formula & space group & system & functional & remark & result \\
\hline
Ag$_{3}$F$_{8}$ & P2$_{1}$/c & $\mathrm{Hg_{Ag}}$ (site 1 of 2), 16.7% Hg substitution & PBEsol & - & lattice parameter b 11.27 angstrom; mean distance between the dopant and its 4 nearest neighbours 2.282 angstrom \\
γ-Nb$_{5}$Si$_{3}$ & - & - & N12 & - & average DOS within approximately ±0.4 eV of the Fermi level 0.737 states/eV per atom \\
NaCl-type ScAs & - & (001) face, 10.8 Å thick film & LDA & doubtful: it includes the strain energy of another functional's geometry & surface energy σ 0.91 J/m2 \\
Mo3Ir & Pm-3n & - & AM05 & - & average DOS within approximately ±0.4 eV of the Fermi level 1.093 states/eV per atom \\
W$_{2}$S$_{3}$Te & - & $\mathrm{Bi_{W}}$ (next to 5 S and 1 Te) in a sheet, sublattice concentration 1/12 & HSE06 & - & lattice parameter along the a axis 3.329 angstrom; lattice parameter b 5.739 angstrom; distance between the outermost atomic planes 3.569 angstrom; mean distance between the dopant and its 6 nearest neighbours 2.774 angstrom; relative variation of the area per atom 5.384 % \\
SnPt$_{3}$ & P6$_{3}$/mmc & (10$\bar{1}$0) face, 9.8 Å thick film & LDA (VWN) & - & average DOS within approximately ±0.2 eV of the Fermi level 0.875 states/eV per atom \\
Al$_{2}$GaNiRh$_{2}$Ti$_{3}$ & Amm2 & neutral $\mathrm{V_{Rh}}$, 27-atom supercell & PBEsol & - & average DOS within approximately ±0.4 eV of the Fermi level 0.701 states/eV per atom \\
In$_{2}$Ag$_{7}$Au$_{3}$ & P3m1 & neutral $\mathrm{V_{In}}$ (next to 3 Ag, 3 Au and 6 In), 48-atom supercell & PBEsol & - & average DOS within approximately ±0.4 eV of the Fermi level 0.295 states/eV per atom \\
CaMg2Cu4 & - & (100) film, about 13 Å thick (on the ordered crystal's own axes), with Ag for the outermost Cu & PBEsol & - & avg. NN distance r$_{NN}$ 2.587 angstrom; distance between the outermost atomic planes 12.51 angstrom; distance from a substituted site to the nearest host atom in the film 2.595 angstrom \\
Pb4CdS5 & Immm & (010) surface, 11.7 Å film & LDA & - & CBM depth below vacuum 3.52 eV \\
Ti$_{5}$Ge & Cmmm & (100) face, 3.9 Å thick film & r²SCAN+SOC & - & WF 3.73 eV \\
CoMnVSi & F$\bar{4}$3m & (110) face, 4.0 Å thick film & PBEsol+DMFT & - & largest long-lived d-shell local moment in the paramagnetic state 0.840 Bohr magnetons; largest instantaneous d-shell moment m$_{inst}$ 2.164 Bohr magnetons; quasiparticle mass renormalisation 1.668 \\
Pb$_{2}$MnZr$_{6}$ & P$\bar{6}$2m & - & HSE06 & - & cell volume per atom 22.0 A^3/atom \\
AgCuIn4 & Fmmm & neutral In vacancy (site 2 of 2), 24-atom cell & r²SCAN & - & average DOS within approximately ±0.4 eV of the Fermi level 0.374 states/eV per atom \\
ScZn2Ga2 & I4/mmm & - & r²SCAN+rVV10 & - & heat of formation -0.39 eV per atom \\
Al$_{5}$InP$_{4}$Sb$_{2}$ & P3m1 & $\mathrm{Sn_{Al}}$ (site 1 of 5), sublattice concentration 1/15 & r²SCAN & - & ΔE$_{sub}$ 1.82 eV \\
Zn$_{6}$NbTi$_{5}$ & Immm & - & PBEsol & - & average DOS within approximately ±0.4 eV of the Fermi level 0.897 states/eV per atom; spin polarization ratio near the Fermi energy -1.95 %; largest atomic spin magnetic moment 0.192 Bohr magnetons \\
Al$_{8}$Ga$_{2}$V & P$\bar{1}$ & - & r²SCAN & - & average DOS within approximately ±0.4 eV of the Fermi level 0.397 states/eV per atom \\
Ta3Mo5 & I4mm & Ti substituting for Ta (next to 8 Mo and 6 Ta), 1 in 12 & optPBE-vdW & doubtful: it includes the strain energy of another functional's geometry & ΔE$_{sub}$ 0.06 eV \\
Ga$_{9}$Zr$_{2}$Y & P4/mmm & neutral $\mathrm{C_{i}}$, 24-atom supercell & LDA & - & average DOS within approximately ±0.4 eV of the Fermi level 0.359 states/eV per atom \\
HfGa2-type Al$_{2}$Ti & - & $\mathrm{Co_{Al}}$ (next to 8 Al and 4 Ti), sublattice concentration 1/16 & LDA & - & average DOS within approximately ±0.4 eV of the Fermi level 0.520 states/eV per atom \\
Pb$_{2}$FeC$_{6}$N$_{6}$ & P$\bar{3}$ & isolated sheet, 2 layers thick & r²SCAN+rVV10 & - & CBM depth below vacuum 0.77 eV \\
GaAgSc$_{2}$ & P4/mmm & neutral $\mathrm{V_{Ga}}$, 32-atom supercell, referenced to the pure elements & vdW-DF2 & doubtful: it includes the strain energy of another functional's geometry & energy of formation 1.27 eV \\
Sn$_{4}$CaSe$_{6}$ & Cmm2 & - & PBEsol & - & bulk modulus B$_{0}$ 51 GPa \\